Calculated properties

At the DFT (LDA) level, (Be, O)-codoped rock-salt GaN with 2.08% of the cations replaced by Be and 2.08% of the anions by O (fully relaxed, single Ga47BeN47O SQS) (remark: the same calculation in r2SCAN+rVV10 missed its lab check) shows a ΔE relative to wurtzite of 865.5 meV per formula unit.
At the r2SCAN+rVV10 level, the reaction N-H* + SiMe3(NC4H8) → N-SiMe3* + pyrrolidine (first ligand exchange) on β-Si3N4(0001) with 6.0 NH2 and 6.0 NH per nm² (1.50 nm² cell) (remark: this method missed its lab check on barriers) shows an activation barrier from the adsorbed state of 1.65 eV, a transition state energy with respect to the isolated reactants of 1.00 eV, a reverse reaction barrier relative to the adsorbed product state of 1.70 eV and an overall activation energy, largest rise from any state to a later one, with desorption included of 1.65 eV.
According to r2SCAN-D4//ωB97X-D3(BJ), the gas-phase ion-pair formation e⁻ + SnH2(OH) → SnH2⁺ (as loosely held pieces) + OH⁻ + e⁻ (remark: not checked against measurements) has a 0 K thermochemical threshold energy of 9.05 eV.
According to DD-r2SCAN, Zn_Ga in ZnGaInO4 (space group P2/m) (ordered cation sublattice, most stable configuration taken separately for each charge state) (remark: not checked against measurements) has a (0/1-) acceptor level above the valence band of 1.24 eV, a rate of change with pressure of E_T − E_V for the (0/-1) level of -13 meV/GPa and a shift per unit pressure of the (0/-1) trap depth measured from the conduction band edge, E_C − E_T of 36 meV/GPa.
According to rev-vdW-DF2, a 4-atom Ru cluster on monolayer MoSe2 (lowest form found, unreacted with the surface) (remark: the same calculation in r2SCAN+rVV10 missed its lab check) has an E_b = [n E_adatom/slab − E_cluster/slab − (n − 1) E_slab]/n of 1.35 eV, a detachment energy of one atom to an isolated adatom of 2.62 eV, a formation energy per atom relative to the bulk metal of 3.01 eV and a per-atom atomisation energy of the adsorbed cluster into gas-phase atoms, leaving the clean slab of 4.15 eV.
According to scalar-relativistic LDA, the Be + Ru system (two neutral atoms in free space) (lowest state found, head-on (180° c.m. scattering), c.m. energies) (remark: not checked against measurements) has a minimum internuclear distance at a collision energy of 1 eV of 1.394 Å, a minimum internuclear distance at a collision energy of 3 eV of 1.326 Å, a minimum internuclear distance at a collision energy of 10 eV of 1.165 Å, a minimum internuclear distance at a collision energy of 30 eV of 0.968 Å, a minimum internuclear distance at a collision energy of 100 eV of 0.745 Å and a minimum internuclear distance at a collision energy of 300 eV of 0.540 Å.
At the DFT-HSE06 level, HfO2 in the polar orthorhombic Pca2_1 structure doped with Sn at 6.25% of cation sites and containing uncompensated O vacancies at 3.12% of O sites (fully relaxed, single Hf30Sn2O62 SQS) (remark: not checked against measurements) shows a lattice parameter a of 5.268 Å, a cell length b of 5.022 Å and a unit-cell dimension along the c axis of 5.081 Å.
At the RPBE//rev-vdW-DF2 level, Al(N(CH3)2)(CH3) adspecies on the (111) surface of Al/Sc-terminated Al3Sc (remark: the same calculation in rev-vdW-DF2 missed its lab check) shows an energy of formation from Al(s), CH4(g), NH3(g) and H2(g) of 2.14 eV.
At the DFT-HSE06 level, B_Si in 3C-SiC shows a B–C nearest-neighbour bond length for charge 0 of 1.74 Å and a B dopant offset from the lattice site at q = 0 of 0.02 Å.
According to DFT (LDA), wurtzite ZnO with Mg on 75% of the cation sites (stress-free, one quasi-random Mg36Zn12O48 cell) (remark: not checked against measurements) has a lattice parameter a of 3.236 Å and a unit-cell dimension along the c axis of 5.041 Å.
According to r2SCAN+rVV10, one HF molecule in hydrogenated amorphous SiC with 42 atomic percent hydrogen (simulated as Si40C44H60) (static geometry at the minimum-energy site of one simulation cell, centre 2.22 Å from the closest atom of the guest-free glass, closest contact H···H = 1.45 Å) (remark: the glass is a bond-switching model) has a highest harmonic frequency of the guest (host atoms fixed) of 3450 1/cm, a harmonic wavenumber ν̃ of the 2nd highest guest mode in a rigid glass matrix of 610 1/cm, a 3rd highest harmonic vibrational wavenumber of the guest in the rigid glass of 540 1/cm, a 4th highest harmonic frequency of the guest (host atoms fixed) of 200 1/cm, a 5th highest harmonic frequency of the guest (host atoms fixed) of 140 1/cm and a 6th highest harmonic frequency of the guest (host atoms fixed) of 90 1/cm.
At the LAK on r2SCAN geometries level, a Ga atom (neighbours O at 1.79, 1.83 and 1.85 Å; H at 1.70 Å; nearest metal Ga at 3.00 Å; 1.7 Å from the defect) at an O vacancy holding one H (charge 0; as H on metal; the missing O was bonded to 2 Ga and 1 Zn; nearest metals Ga at 1.6 Å, Ga at 1.9 Å, Zn at 2.5 Å, Zn at 3.0 Å and Zn at 3.3 Å) in amorphous ternary oxide containing gallium and zinc in a mole ratio of 1 to 1 (remark: a learned potential made the glass; this form is never the stable one in HSE06) shows a s-like net spin within the atom's PAW radius of 0.011 electrons, a p-projected spin density integrated over the atomic PAW sphere of 0.027 electrons and a net spin of d character in the atom's projector augmented-wave sphere of 0.006 electrons.
At the optB88-vdW//rev-vdW-DF2 level, the reaction 2 RuH2(PF3)4(g) + Si3H8(g) → Ru2Si3(s) + 8 PF3(g) + 6 H2(g) (remark: this method missed its lab check, putting depositions too far uphill) shows an E_elec(products) − E_elec(reactants) of 0.90 eV, a reaction Gibbs energy at 200 °C with all gaseous species at partial pressures of 1 bar of -6.87 eV, a reaction Gibbs energy at 300 °C with all gaseous species at partial pressures of 1 bar of -8.33 eV and a reaction Gibbs energy at 400 °C with all gaseous species at partial pressures of 1 bar of -9.77 eV.
At the ωB97X-D3(BJ) level, gaseous MoO2H2 (name: dihydridodioxomolybdenum) shows a Mo Hirshfeld charge of 0.85 e, a Hirshfeld charge per O atom of -0.31 e and a Hirshfeld charge per H atom of -0.11 e.
At the ωB97M-V//ωB97X-D3(BJ) level, the gas-phase dissociation In(C5Me5)Me⁻ (rearranged) → InMe⁻ + C5Me5 (remark: not checked against measurements; a structure keeps a stray imaginary mode) shows a dissociation energy at 0 K of 2.49 eV.
According to r2SCAN+rVV10, a C atom (in C6H17HfN2O; bonded to 3 H and N; one of 2 alike) of the adsorbed product of the step O-Hf(NEtMe)3* + H2O → O-Hf(NEtMe)2(OH)* + HNEtMe (earlier: Hf(NEtMe)4 binds at O-H and loses NEtMe as HNEtMe) on hydroxylated monoclinic HfO2(001), with 7.6 bridging OH per nm² (coverage 0.95 per nm²) (remark: the product may have lower forms) has a smallest bonded C–H distance of 1.09 Å, a max. C-H bond distance of 1.10 Å, a length of the C–N bond of 1.45 Å and a vertical distance above the highest heavy atom of the adsorbate-free surface of 3.8 Å.
According to PBEsol ΔSCF on HSE06 geometries, an Al atom (bonded to 4 O at 1.74 to 1.80 Å; 2.3 Å into the amorphous Al2O3 from the interface) in a stack of amorphous Al2O3 on amorphous In3GaZn2O8 (remark: atoms' shifts narrowly missed their lab check; one small model of the interface; the frozen core made Al's shifts 12% off in test molecules) has an Al 2p BE shift (reference: mean peak position inside the amorphous Al2O3 film) of 0.02 eV, an Al 2p binding energy shift without final-state screening, measured from the average line inside the amorphous Al2O3 of -0.04 eV and an Al 2p binding-energy shift due to final-state effects (reference: average line inside the amorphous Al2O3 film) of 0.06 eV.
At the ωB97M-V//PBE0-D3(BJ) level, the gas-phase reaction CoCp(C2H4)2 → Co(C2H4)2 + Cp (remark: not checked against measurements; unsure, as CCSD(T) disagrees; spin-contaminated) shows a DH_298 (bond dissociation enthalpy) of 272.9 kJ mol⁻¹, a reaction Gibbs free energy at 298 K and 1 bar of 210 kJ mol⁻¹, a reaction Gibbs free energy at 500 K and 1 bar of 168 kJ mol⁻¹ and a reaction Gibbs free energy at 700 K and 1 bar of 126 kJ mol⁻¹.
At the DFT-r2SCAN level, hydrogen interstitial close to the amorphous HfO2/amorphous SiO2 interface (on the a-SiO2 side, 0.7 Å from interface 2, bonds: 1 O at charge +1, 1 Hf at charge -1) (remark: one site in one model; the H stays a proton, with its electrons on the stack's own atoms; its depth differs with its charge; the same calculation in HSE06 missed its lab check) shows an effective U for charge state 0 of -2.99 eV.
At the ωB97X-D3(BJ) level, gaseous GaCl2(OtBu)⁺ (doublet, cation of: (tert-butoxo)dichlorogallium) shows a ZPE of 3.456 eV.
According to PBEsol + Boltzmann transport with a constant relaxation time, Ir2SrB2 (space group Fddd) (r²SCAN geometry, a < b < c setting) (remark: the same calculation in r2SCAN missed its lab check on Hall coefficients for a constant mean free path; the mean Hall coefficient's sign depends on the scattering that is assumed; so anisotropic that a polycrystal's value can lie far from the mean) has an ordinary Hall effect (OHE) coefficient in a weak a-axis magnetic field at 295 K (negative for electrons) of 13.8 ×10⁻¹⁰ m³/C, a normal Hall coefficient at 295 K (low field along b, negative for n-type conduction) of -1.43 ×10⁻¹⁰ m³/C, a normal Hall coefficient at 295 K in a weak magnetic field parallel to c (negative for n-type conduction) of -13.6 ×10⁻¹⁰ m³/C and a directional mean of the ordinary Hall coefficient for ω_cτ ≪ 1 at 295 K (R_H < 0 for electrons) of -0.419 ×10⁻¹⁰ m³/C.
According to DFT-PBEsol, a single Ir adatom on Ir(111) with Zr in a quarter of its top layer (remark: the same calculation in r2SCAN+rVV10 missed its lab check on metal adatoms; functionals disagree on its spin; the added element's arrangement is assumed) has an E_b of the adatom relative to the free atom (negative = bound) of -6.600 eV.
According to DFT-r2SCAN, an In atom (bonded to 6 O; to 5 O without the defect; 2.68 Å from the defect) at interstitial H (charge -1; as a hydroxyl; nearest metals In at 2.6 Å, Zn at 2.7 Å, In at 2.7 Å, In at 2.7 Å and Zn at 2.8 Å) in amorphous ternary oxide containing indium and zinc in a mole ratio of 2 to 1 (remark: not checked against measurements; a learned potential made the glass; it may ionize in a larger cell; metals trap two of the electrons, and in HSE06 such forms are almost never as stable as charge +1; without the cell's charged background, about 0.2 eV higher per unit of positive charge; with the core hole its sign may differ) has an initial-state indium 1s core-electron binding energy minus its mean value in the film without defects of -0.69 eV and an initial-state indium 1s core-electron binding energy minus that of the same atom without the defect of -0.17 eV.
At the rev-vdW-DF2 level, a 0°-aligned InSe bilayer with one layer shifting laterally from AbbA BccB to AbbA CaaC registry (vertical pressure P_z = 2 GPa, site labels in bottom-up order, uppercase anions) (remark: not checked against measurements; sensitive to the choice of valence shells) shows a shear domain wall energy (Frenkel-Kontorova model) of 0.930 eV/nm, a tensile domain wall energy γ_DW from the Frenkel-Kontorova model of 1.536 eV/nm and a tensile domain-wall width w from the Frenkel-Kontorova (FK) model of 3.76 nm.